Within r²SCAN, CaGa (Pnma, #62) is found to have an ε″ (interband, 3 eV) of 9.0 and an ε″ (interband, 5 eV) of 5.7.